| formula | space group | system | theory | remark | result |
|---|---|---|---|---|---|
| HF on unpassivated hexagonal La2O3(0001) | - | coverage 0.83 per nm², reacted: split into F (on La) and H (on O), 1 F-H bond opened | r2SCAN+rVV10 | - | shortest bond from adsorbate F to surface La 2.48 Å; shortest bond from adsorbate H to surface O 0.96 Å |
| monoclinic HfO2(001) hydroxylated to 7.6 bridged OH groups/nm² | - | surface O atom (bonded to H and 2 Hf; accepting an H bond from O, donating an H bond to O; 0.2 Å below the adsorbate-free surface's top heavy atom) beside reacted acetic acid (split into C2H3O2 (on Hf) and H (on O)), θ = 0.95 nm⁻² | r2SCAN ΔSCF on r2SCAN+rVV10 geometries | its lab check passed, but had no case like this; other products may be lower | core-level O 1s binding energy (from the vacuum level of the adsorbate-free surface, calibrated to one measured line) 536.43 eV; core-level O 1s binding-energy shift (relative to the substrate's own line) 1.13 eV; initial-state part of the O 1s shift (relative to the substrate's own line) 0.36 eV; final-state (screening) part of the O 1s shift (relative to the substrate's own line) 0.77 eV |
| Ge-Si bond breaking by HF(aq) in SiGe modeled as a GeH2(SiH3)-SiH3 cluster | - | extra explicit H2O: 3, etchant: 1 mol/L, pathway: direct, no adduct | LC-ωPBE-D3(BJ)/SMD//B3LYP-D4 | this method missed its lab check | Gibbs energy of the reactant complex relative to the separated reactants (25 °C) 28.7 kJ/mol; Gibbs energy of the transition state relative to the separated reactants (Ge-F forms, Ge-O forms, Ge-Si breaks and H transfer, 25 °C) 180.8 kJ/mol; Gibbs energy of the product complex relative to the separated reactants (25 °C) 26.2 kJ/mol |
| SiH2Cl2 + H2O2 → SiHCl2OOH + H2 (gas-phase protonolysis) | - | - | transition-state theory with Eckart tunneling on CCSD(T)//ωB97X-D3(BJ) | the same calculation in ωB97M-V missed its lab check on rates | log10 of the rate constant in cm³ molecule⁻¹ s⁻¹ (100 °C, high-pressure limit) -33.6; log10 of the rate constant in cm³ molecule⁻¹ s⁻¹ (200 °C, high-pressure limit) -29.6; log10 of the rate constant in cm³ molecule⁻¹ s⁻¹ (300 °C, high-pressure limit) -27.0; log10 of the rate constant in cm³ molecule⁻¹ s⁻¹ (400 °C, high-pressure limit) -25.0 |
| aqueous cleavage of the Si-N bond of Si(NH2)2-NH in the ring Si(NH2)2NH(SiH2NH) (a cluster model of silicon nitride) by water | - | microsolvated by 3 additional waters, in pure water, associative channel | ωB97M-V/SMD//B3LYP-D4 | this method missed its lab check; ωB97M-V's Si-N barriers are far below those from measured etch rates | Gibbs energy barrier at 25 °C (largest rise from the reactants or any minimum reached first) 73.5 kJ/mol; log10 of the Eyring rate per bond in s⁻¹ (25 °C, in pure water) -0.1 |
| aqueous cleavage of the Si-O bond of Si(CH2SiH3)(OH)2-OSiH3 (a cluster model of a low-k film or a silane's monolayer) by OH⁻ | - | explicit solvation by 3 further H2O, 1 mol dm⁻³ etchant, by an associative mechanism | r2SCAN-D4/SMD//B3LYP-D4 | this method missed its lab check | Gibbs energy barrier at 25 °C (largest rise from the reactants or any minimum reached first) 63.9 kJ/mol; log10 of the Eyring rate per bond in s⁻¹ (25 °C, 1 mol/L of etchant) 1.6 |
| gaseous SnH3(SiH3) | - | - | PBE0-D3(BJ) | - | dipole moment 0.25 D; HOMO energy -8.00 eV; computed HOMO-LUMO gap 7.64 eV; zero-point energy 116.2 kJ/mol; standard entropy at 298 K 306 J/(mol K); harmonic wavenumber of the strongest infrared band 1934 cm-1 |
| Ni_Pd in free-standing monolayer penta-PdSe2 | - | - | HSE06 | a hybrid suits the metal reservoir poorly; not checked against measurements | formation energy when neutral (from fcc Ni and fcc Pd) 0.37 eV |
| thermal ALD of NbSi2 on Si-terminated NbSi2(10-12) from NbCp(CO)4, then SiH3N(CH3)2 | - | doses: 10 Pa for 2 s then 100 Pa for 10 s, with 5 s purges | a mean-field microkinetic model on RPBE//rev-vdW-DF2 (worse than guessing on published processes) | this model missed its lab check; the model has no sink for the precursor's carbon, so any that stays limits growth; saturation is unsure, as dense layers rebuild the surface; no growth of NbSi2, with solid Si3N4 favoured; that may be false, as this functional puts deposition too far uphill; not yet steady | net Nb growth per cycle (100 °C) 0.00 atoms/nm²; net Si growth per cycle (100 °C) 0.0060 atoms/nm² |
| gaseous TiCl2(OH)2⁻ | - | doublet, anion of: dichlorodihydroxotitanium | ωB97X-D3(BJ) | - | Hirshfeld charge on the Ti atom 0.35 e; Hirshfeld charge on each Cl atom -0.40 e; Hirshfeld charge on each hydroxo ligand -0.27 e; Hirshfeld spin population on the Ti atom 0.90; Hirshfeld spin population on each Cl atom 0.04; Hirshfeld spin population on each hydroxo ligand 0.01 |
| clean Si(001)-(2×1) | - | reaction Te (adatom) + Si (top layer) → Te (top layer) + Si (adatom) (an adatom's exchange into the top layer), A = 2.36 nm² per surface cell | r2SCAN+rVV10 | not checked against measurements | reaction energy 0.84 eV |
| SiN:H (amorphous, H content 20 at.%, model Si44N62H26) | - | reaction Si-N + HF → Si-F + H-N of one molecule with one Si-N bond, one site selected for a low-lying product, d(Si–N) = 1.86 Å, ∠Si–N–Si = 120° and 128° involving this bond, attacked Si with 4 N neighbors, leaving N with 3 Si | transition-state theory on r2SCAN+rVV10 | not checked against measurements; the glass is a bond-switching model; may be several orders of magnitude too high; no tunnelling or back reaction | log10 of the rate constant in s⁻¹ (once the molecule is beside the bond, 25 °C) 1.5; log10 of the rate per bond in s⁻¹ (in equilibrium with the gas at 1 bar, 25 °C) -7.6 |
| amorphous InGaZnO4 generated with a cooling rate of 3 K/ps | - | Zn atom (bonded to 4 O; 3.62 Å from the defect) at an O vacancy (charge 0; the missing O was bonded to 1 In, 1 Ga and 2 Zn; nearest metals Ga at 1.5 Å, Zn at 1.5 Å, In at 2.2 Å, Zn at 2.5 Å and Zn at 3.6 Å) | HSE06 on r2SCAN geometries | such values missed their lab check; a learned potential made the glass | quadrupole coupling C_Q of ⁶⁷Zn 31.3 MHz |
| 4H-silicon carbide | P6_3mc | Si-site Hg, Si(h) site, total magnetization 2 μ_B (q = 0) and 1 μ_B (q = -1) | r2SCAN | such values missed their lab check | relaxation energy (charge 0, from the geometry of charge -1) 0.24 eV; Huang Rhys factor (charge 0, from the geometry of charge -1) 5.2; effective phonon energy (charge 0, along the 0/-1 configuration coordinate) 34 meV; relaxation energy (charge -1, from the geometry of charge 0) 0.25 eV; Huang Rhys factor (charge -1, from the geometry of charge 0) 5.0; effective phonon energy (charge -1, along the 0/-1 configuration coordinate) 37 meV |
| clean Si(001)-(2×1) surface | - | band of the Ge-H stretch of GeH bonded to three Si (one mode per cell) at the reacting site after the step SiH2Cl2(g) → SiHCl2* + H* (at neighbouring atoms of two dimers in one row (bare Ge and bare Ge)), in-plane cell area of 2.4 nm² | rev-vdW-DF2 | the product may have lower forms | harmonic wavenumber 1977 cm-1 |
| beta-silicon nitride | - | P-O pair (P_Si–O_N), charge -1, spin 1/2, on the N site with 3 Si at a mean 1.73 Å, about C1 symmetry, nucleus: Si with 4 N at 1.73 to 1.75 Å, 2.88 Å from the atom with the most spin | r2SCAN on HSE06 geometries | this charge is never the stable one | net spin on the atom (in its Voronoi cell) 0.017 electrons |
| breaking of the Si–H bond in Si(OH)2F-H by aqueous OH⁻ | - | explicit solvation by 3 further H2O, 1 mol dm⁻³ etchant, by an associative mechanism | LC-ωPBE-D3(BJ)/SMD//B3LYP-D4 | this method missed its lab check; in ωB97M-V/SMD it lies below a neighboring minimum, so is no barrier from that side | Gibbs energy of the third transition state relative to the separated reactants (H transfer, 25 °C) 5.5 kJ/mol |
| gas-phase dissociation FeCpCl⁻ → FeCl⁻ + Cp | - | - | ωB97M-V//ωB97X-D3(BJ) | not checked against measurements | dissociation energy at 0 K 3.42 eV |
| w-aluminum nitride | - | Al-site C, relaxed off-site C configuration, -1 charge state | PBEsol | - | on-site force constant of C (softest direction) 18.6 eV/Å²; on-site force constant of C (intermediate direction) 19.3 eV/Å²; on-site force constant of C (stiffest direction) 21.7 eV/Å² |
| aqueous conversion of SiF(NH2)2(NHSiH3) and H3PO4 into SiH3(NH2) and SiF(NH2)2(OP(O)(OH)2) | - | purely implicit solvation in pure water, undissociated molecules at 1 M | LC-ωPBE-D3(BJ)/SMD//B3LYP-D4 | checked against only a few measurements | Gibbs energy of reaction at 25 °C -41.7 kJ/mol |
| SiO2(101) (α-cristobalite, single SiOH: 4.9 nm⁻²) | - | surface O atom (bonded to Si, and to Hf of the adsorbate; 0.3 Å below the adsorbate-free surface's top heavy atom) beside the adsorbed product of the step O-H* + Hf(MeCp)2Me(OMe) → O-Hf(MeCp)Me(OMe)* + MeCpH, θ = 0.61 nm⁻² | r2SCAN ΔSCF on r2SCAN+rVV10 geometries | its lab check passed, but had no case like this; the product may have lower forms | core-level O 1s binding energy (from the vacuum level of the adsorbate-free surface, calibrated to one measured line) 536.66 eV; core-level O 1s binding-energy shift (relative to the substrate's own line) -1.32 eV; initial-state part of the O 1s shift (relative to the substrate's own line) -0.66 eV; final-state (screening) part of the O 1s shift (relative to the substrate's own line) -0.66 eV |
| niobium trialuminide | I4/mmm | substitutional Cl (Cl_Nb) in the off-centre configuration, D0_22 structure | LAK + defect scattering theory | not checked against measurements; only the initial slope, as a whole at.% may add far less | residual resistivity in the dilute limit (averaged over directions) 137 μΩ cm per at.% |
| rutile TiO2 with 1 Hf for Ti in 8 formula units | - | (110) film clamped to the lattice of RuO2, space group Cm | DD-PBE0 on r2SCAN+rVV10 geometries | not checked against measurements; for one orientation of the dopants; its symmetry isn't settled | computed band gap 3.21 eV |
| Σ51 (117)[1-10] symmetric tilt grain boundary in CsCl-type IrAl | - | - | PBEsol | not checked against measurements | grain boundary energy 1.277 J/m² |